First-principles data

K2Pd3Te4 (Fmmm, no. 69) by r2SCAN meta-GGA => volume 30.6 Å³/atom